{"formula": "gaseous AlH(vinyl)", "case": "name: hydrido(vinyl)aluminium", "xc": "PBE0-D3(BJ)//ωB97X-D3(BJ)", "remark": "not checked against measurements", "vertical IP [eV]": 7.50, "adiabatic IP [eV]": 6.72, "vertical electron affinity (VEA) [eV]": 0.56, "adiabatic electron affinity [eV]": 0.98, "anion VDE [eV]": 1.28}
{"formula": "gaseous InMe2(OH)⁺", "case": "doublet, cation of: hydroxodimethylindium", "xc": "ωB97X-D3(BJ)", "highest Hirshfeld spin density on any one methyl ligand": 0.76, "Hirshfeld spin on the coordinated OH group": 0.01}
{"formula": "HCl adsorbed on Si(111), with one Cl on each top Si atom", "case": "coverage 0.87 per nm², intact", "xc": "ωB97M-V//r2SCAN+rVV10", "remark": "not checked against measurements", "E_ads (negative for stable adsorption) [eV]": -0.15}
{"formula": "otherwise clean GaAs(111)A-2×2", "case": "reaction AsH3(g) + CH3* → AsH2* + CH4(g) (exchange with a surface group; the molecule's H atom bonds to the surface group's C atom, and the rest of the molecule stays on the surface) at a surface Ga atom, a neighbouring As bears H, 1.66 nm² cell", "xc": "transition-state theory on ωB97M-V//r2SCAN+rVV10", "remark": "not checked against measurements", "log rate (base 10, s⁻¹ per free site) with the gas at 1 Torr as the initial state, at 400 °C": -3.8, "log rate (base 10, s⁻¹ per free site) with the gas at 1 Torr as the initial state, at 550 °C": -2.7, "log rate (base 10, s⁻¹ per free site) with the gas at 1 Torr as the initial state, at 700 °C": -1.9, "common logarithm of the rate constant in s⁻¹ for the adsorbed reactant to cross the barrier at 400 °C": 2.8, "common logarithm of the rate constant in s⁻¹ for the adsorbed reactant to cross the barrier at 550 °C": 4.5, "common logarithm of the rate constant in s⁻¹ for the adsorbed reactant to cross the barrier at 700 °C": 5.6}
{"formula": "polar o-phase (Pca21) ZrO2 (011) film with 12 layers of metal ions and vacuum on both sides", "case": "polar along c, each face carrying 3 H2O per 38 Å² cell, with 1 H⁺ fewer on the positive face and 1 more on the negative face", "xc": "PBEsol on r2SCAN+rVV10 geometries", "remark": "not checked against measurements; rough, as the bare film leaves this phase", "H2O adsorption energy per cell relative to the bare film (negative = favorable) [eV]": -6.850}
{"formula": "wurtzite AlN with 4.17% Be and 4.17% Zr on the cation sublattice", "case": "zero stress, one Al44Be2Zr2N48 special quasirandom structure (SQS)", "xc": "DFT-HSE06", "remark": "the same calculation in r2SCAN+rVV10 missed its lab check", "ε_∞,⊥": 4.29, "out-of-plane optical dielectric constant (parallel to c)": 4.49}
{"formula": "non-crystalline In–Ga–Zn oxide with [In]:[Ga]:[Zn] = 5:1:3", "case": "O atom (of a hydroxyl; neighbours In at 2.17 Å (which has 6 O), In at 2.24 Å (6 O), In at 2.34 Å (6 O); H at 0.973 Å; 0.97 Å from the defect) at an O vacancy holding two H (charge +2; as one H on metal and a hydroxyl; the missing O was bonded to 3 In and 1 Zn; nearest metals In at 2.0 Å, In at 2.5 Å, In at 2.6 Å, Zn at 2.6 Å and In at 3.6 Å)", "xc": "HSE06 on r2SCAN geometries", "remark": "such values missed their lab check; a learned potential made the glass", "¹⁷O quadrupole coupling C_Q (eQV_zz/h) [MHz]": -5.93, "EFG tensor asymmetry": 0.37}
{"formula": "ZnGaInO4", "sg": "P2/m", "case": "Ga monovacancy complexed with a H interstitial defect, Ga and Zn ordered in rows, charge -2, atom: Zn with 5 O at 1.96 to 2.09 Å, 3.0 Å from the defect", "xc": "PBEsol ΔSCF on r2SCAN geometries", "remark": "such values missed their lab check, which had only other elements", "Zn 2p core-level shift relative to the perfect crystal [eV]": -0.99}
{"formula": "HF2⁻-induced Ge–Ge cleavage of GeH(OH)2-GeH3 in water (cluster model for Ge)", "case": "3 additional explicit water molecules, 1 M etchant, associative mechanism", "xc": "LC-ωPBE-D3(BJ)/SMD//B3LYP-D4", "remark": "this method missed its lab check", "Gibbs energy ΔG of the post-reactive complex relative to the reactants at infinite separation (25 °C) [kJ/mol]": -3.6}
{"formula": "adsorbed C2 on Ru(10-15)", "xc": "rev-vdW-DF2", "shortest interfacial C–Ru bond, adsorbate C to surface Ru [Å]": 1.96, "d(C–C) in the adsorbate [Å]": 1.36}
{"formula": "layered hexagonal (held flat) AlN with Gd on 16.7% of the cation sites", "case": "clamped to the wurtzite phase's (0001) plane at -1% biaxial strain, one quasi-random Al40Gd8N48 cell", "xc": "r2SCAN+rVV10", "effective coordination number (ECN) of Al": 3.3, "average first-shell bond length of Al [Å]": 1.818, "effective coordination number (ECN) of Gd": 4.1, "average first-shell bond length of Gd [Å]": 2.196, "effective coordination number (ECN) of N": 3.0, "average first-shell bond length of N [Å]": 1.827}
{"formula": "dipolar dissociation (DD) channel e⁻ + Rh(NH2)(OAc)2 → [NH2]⁻ + [Rh(OAc)2]⁺ + e⁻ (gas phase)", "xc": "B2GP-PLYP-D3(BJ)//ωB97X-D3(BJ)", "remark": "not checked against measurements; a ground state's spin is unsure", "thermochemical onset at 0 K [eV]": 9.86}
{"formula": "clean Cu(111) vs. amorphous TiO2 with 4.1 OH/nm²", "case": "initial uptake of (cyclopentadienyl)tris(dimethylamido)hafnium with no inhibitor, precursor gas at 10 Pa", "xc": "transition-state theory on optB88-vdW//r2SCAN+rVV10 (no better than guessing on published processes)", "remark": "r2SCAN+rVV10 missed its lab check on sticking probabilities; first steps on ideal surfaces, not a film's selectivity; one patch of a glass that a learned potential made; this approach missed its lab check on selectivity; uptake on Cu(111) may be too high; uptake on TiO2 may be too high", "log10 of the relative uptake rate on Cu(111) versus TiO2 at 150 °C": -0.1, "log10 of the relative uptake rate on Cu(111) versus TiO2 at 250 °C": -0.8, "log10 of the relative uptake rate on Cu(111) versus TiO2 at 350 °C": -1.6}
{"formula": "surface reaction Al(CH3)(ads) + H(ads) → Al(ads) + CH4(ads) on Al-terminated Al3Ta(110)", "xc": "r2SCAN+rVV10//rev-vdW-DF2", "remark": "this method puts whole depositions too far uphill", "reaction energy E_rxn, non-interacting separate adsorbates [eV]": -0.53}
{"formula": "amorphous HfO2 surface with an OH density of 6.7 nm⁻²", "case": "reaction O-[C3H9Si]* + Hf(NMe2)4 → O-Hf(NMe2)3* + [C3H9Si]NMe2 (Hf(NMe2)4 = tetrakis(dimethylamido)hafnium) at a full inhibitor layer of chlorotrimethylsilane (bound by SiMe3Cl + H* → SiC3H9* + HCl; 2.5 per nm²), less one molecule per cell,, in-plane cell area 1.19 nm², pressure of the gas 10 Pa", "xc": "transition-state theory on r2SCAN+rVV10", "remark": "not checked against measurements; from a constrained structure, not a true saddle; one patch of a glass that a learned potential made; other bonds change too; with estimated vibrations", "log10 of net reaction events per site per second at 150 °C, disregarding competing reactions": -7.3, "log10 of net reaction events per site per second at 250 °C, disregarding competing reactions": -7.4, "log10 of net reaction events per site per second at 350 °C, disregarding competing reactions": -7.4}
{"formula": "electron-induced heterolytic cleavage SeF4 → SeF3⁺ + F⁻ in the gas phase", "xc": "B2GP-PLYP-D3(BJ)//ωB97X-D3(BJ)", "remark": "not checked against measurements", "thermochemical onset at 0 K [eV]": 9.24}